DFT results

Task: estimate the HSE result for an orthorhombic CaPbO3(0 0 1) slab (d_slab = 8.5 Å).
Answer: valence band maximum below the vacuum level 6.84 eV

Task: estimate the HSE result for an ordered Sn0.5Ge0.5(10-10) slab (space group P63mc) (slab thickness 7.5 Å, H-passivated).
Answer: valence band maximum below the vacuum level 4.86 eV

Task: estimate the HSE result for the (11-20) surface of HfWSi2C4 (space group P3m1) (8.0 Å film) (remark: doubtful: this k-mesh is coarse for a metal).
Answer: valence band maximum below the vacuum level 4.23 eV

Task: estimate the r²SCAN result for an Y2NBi(1 0 0) slab (space group P4/nmm) (d_slab = 9.0 Å).
Answer: valence band maximum below the vacuum level 3.32 eV

Task: estimate the MVS result for an InHBr(0 0 1) slab (space group C2/m) (d_slab = 17.9 Å).
Answer: valence band maximum below the vacuum level 5.33 eV

Task: estimate the GGA-PBEsol result for a P dopant on a N site in a sheet of HfNAt (substituted fraction x = 1/8) (remark: doubtful).
Answer: valence band maximum below the vacuum level 4.95 eV

Task: estimate the r2SCAN+rVV10 result for a TeO2(1 0 0) slab (space group Fdd2) (d_slab = 9.7 Å).
Answer: valence band maximum below the vacuum level 6.53 eV

Task: estimate the r²SCAN result for a Sc2Te3(0 1 0) slab (space group C2/m) (d_slab = 18.2 Å).
Answer: valence band maximum below the vacuum level 5.05 eV

Task: estimate the HSE result for a CeTi2O6(11-20) slab (space group P-31m) (d_slab = 5.1 Å).
Answer: valence band maximum below the vacuum level 7.88 eV

Task: estimate the HISS+SOC result for a cubic BaF2(1 1 0) slab (space group Fm-3m) (d_slab = 4.3 Å).
Answer: valence band maximum below the vacuum level 9.09 eV

Q: What does r2SCAN+D4 give for a LiCl(1 0 1) slab (space group P42/mnm) (d_slab = 10.1 Å)?
A: The valence band maximum below the vacuum level is 7.66 eV.

Task: estimate the vdW-DF3-opt1 result for a (010) surface slab of ordered Mg0.5Hg0.5S (slab thickness of about 9 Å, indexed in the ordered cell, Hg atoms nearest the surface replaced with Pb).
Answer: valence band maximum below the vacuum level 6.47 eV

Q: What does HSE12s give for a KScSe2(11-20) slab (space group R3m) (d_slab = 13.8 Å)?
A: The valence band maximum below the vacuum level is 4.87 eV.

Q: What does HSE12 give for a neutral O monovacancy (site 1 of 3) in a sheet of As2O3 (20-atom simulation cell)?
A: The valence band maximum below the vacuum level is 6.13 eV.

Task: estimate the GGA-PBEsol result for a neutral Se monovacancy (site 4 of 5) in a sheet of TiSn4S5Se5 (30-atom simulation cell) (remark: doubtful: it relaxed to a cell whose proportions differ from the given one's by over 8%).
Answer: valence band maximum below the vacuum level 5.83 eV

Q: What does HSE give for an In5AlAs6(10-10) slab (space group P31m) (d_slab = 6.4 Å)?
A: The valence band maximum below the vacuum level is 5.58 eV.

Task: estimate the HSE result for the (11-20) surface of Ca2SnTe3 (space group P-3m1) (6.7 Å film).
Answer: valence band maximum below the vacuum level 4.14 eV

Task: estimate the GGA-PBEsol result for a Cl dopant on a S site in a sheet of SrS2O6 (25% Cl doping) (remark: doubtful).
Answer: valence band maximum below the vacuum level 6.42 eV

Task: estimate the PBEsol+D3(BJ) result for a two-dimensional (2D) nanosheet of ordered InSe0.5S0.5 (space group Imm2) (thickness 1 layer).
Answer: valence band maximum below the vacuum level 6.07 eV

Task: estimate the WC result for an AgNi2GaF8(0 1 0) slab (space group Cmmm) (d_slab = 10.1 Å).
Answer: valence band maximum below the vacuum level 5.95 eV

Task: estimate the r²SCAN result for an ordered Ga0.5Al0.5P(0 0 1) slab (space group P21/m) (d_slab = 6.4 Å).
Answer: valence band maximum below the vacuum level 5.80 eV

Q: What does HSE give for a K2NaNbSe4(1 0 0) slab (space group I-42m) (d_slab = 8.0 Å) (remark: doubtful: the cells may differ in a second way, such as a distortion that only some of them made, so their differences needn't come from the stated change)?
A: The valence band maximum below the vacuum level is 6.30 eV.

Task: estimate the r2SCAN+D4 result for a Sr2CaO3(10-10) slab (space group P-3m1) (d_slab = 6.1 Å).
Answer: valence band maximum below the vacuum level 3.39 eV

Q: What does GGA-PBEsol give for a Cu2SiSSe2(1 0 0) slab (space group Cmc21) (d_slab = 5.7 Å)?
A: The valence band maximum below the vacuum level is 5.01 eV.

Q: What does HISS give for the (11-20) surface of Cd5S2Se3 (space group R3m) (6.3 Å film)?
A: The valence band maximum below the vacuum level is 6.57 eV.

Q: What does r2SCAN+D3(BJ) give for a CsTiO6I(11-20) slab (space group P312) (d_slab = 10.4 Å)?
A: The valence band maximum below the vacuum level is 7.82 eV.

Q: What does HSE give for a CdHgZnS3(1 0 0) slab (space group P21) (d_slab = 6.0 Å)?
A: The valence band maximum below the vacuum level is 6.42 eV.

Q: What does N12 give for the (11-20) surface of TlGeSbBr6 (space group P312) (10.7 Å film)?
A: The valence band maximum below the vacuum level is 6.09 eV.

Task: estimate the HSE result for the (110) surface of BeGeN2 (space group I-42d) (4.4 Å film).
Answer: valence band maximum below the vacuum level 6.37 eV

Task: estimate the HSE result for an Ag2SiSe3(1 0 0) slab (space group Cmc21) (d_slab = 12.0 Å).
Answer: valence band maximum below the vacuum level 6.00 eV

Task: estimate the DFT-LDA result for a two-dimensional (2D) nanosheet of PtSSe (space group C2/m) (3 layers thick).
Answer: valence band maximum below the vacuum level 5.51 eV

Q: What does vdW-DF-cx give for an ordered Mg0.25Hg0.5Zn0.25Te(11-20) slab (space group R3m) (d_slab = 9.0 Å)?
A: The valence band maximum below the vacuum level is 5.26 eV.